DFT results

compound; space group; case; method; E_f [eV/atom]
NpIr2Sn2; P4/nmm, No. 129; -; r²SCAN; -0.5
KInTe2; I4/mcm, No. 140; -; r²SCAN; -0.9
NaMn2SbTe; I4mm, No. 107; -; r²SCAN; -0.5
LiAgS; P4_2/ncm, No. 138; -; GGA-PBEsol; -0.7
CsVF4; P4/mmm, No. 123; -; r²SCAN+U; -3.2
Ca2YSbO6; C2/m, No. 12; -; r²SCANh; -2.9
Gd2ZnS4; P2_1, No. 4; -; GGA-PBE; -1.6
Sr2CdAs2; Cmc2_1, No. 36; -; r²SCAN; -1.2
Rb2PtC2; P-3m1, No. 164; -; GGA-PBE; -0.1
TiPt2; P6422; -; GGA-PBE; -0.8
LaYPS; I41md; -; r²SCAN; -2.1
Ba3Al4; Immm, No. 71; -; r²SCAN; -0.2
Gd2Y3P4; R-3m; -; r²SCAN+rVV10; -1.6
NaLi2BeAlS4; P21; no spin; r²SCANh; -1.4
Li2PtSn; F-43m, No. 216; -; r²SCAN; -0.7
Zr3Sn; Pm-3m; -; r²SCAN; -0.4